Calculated properties

| formula | method | remark | result |
|---|---|---|---|
| InP (100) covered by Ti2AlN | r²SCAN with HSE06 band edges | this method failed a lab check: a barrier's change between two contacts on one III–V crystal; this method failed a lab check: a barrier's change between two nitrides or other such compounds on Si or Ge | n-type SBH 0.34 eV; p-type SBH 0.99 eV |
| YSe (100) (Fm-3m) on a MnSb (10-10) (P63/mmc) substrate | r²SCAN+rVV10 | - | work per unit area to separate the interface into two free surfaces 1.06 J m⁻²; closest atomic contact across the interface 3.05 Å; interfacial contact potential -1.77 eV |